DFT results

crystal, symmetry, method, result
SrCa₂Zn₂, "Cmmm, orthorhombic", MACE-MPA-0 (machine-learned potential), "G_VRH 12.58 GPa; aggregate Young's modulus Y (VRH) 32.22 GPa; Poisson's ratio (Voigt–Reuss–Hill average) 0.281; aggregate compressional wave velocity VP 3.634 km/s; speed of sound (shear waves, polycrystal) 2.005 km/s; θD from elastic constants 210.2 K"
NaMoGa₂F₆, "Fm3̄m, cubic", MVS, net magnetization 0.30 μB/atom
AgCuZnPbTe4, I-4, DFT (PBEsol), V/N 30.3 A^3/atom
MgB₂GeO₆, "R3̄, rhombohedral", PET-OMAD-S (machine-learned potential), "elastic stiffness c44 75.16 GPa; Poisson's ratio (Voigt–Reuss–Hill average) 0.233; aggregate compressional wave velocity VP 8.481 km/s; speed of sound (shear waves, polycrystal) 5.004 km/s; θD from elastic constants 801.5 K"